Calculated properties

Mg4ZrSnO8 (space group #10) by HSE06 (remark: doubtful: it includes the strain energy of another functional's geometry) => mixing enthalpy with respect to Pbam Mg2ZrO4 and Pbam Mg2SnO4 0.647 meV atom⁻¹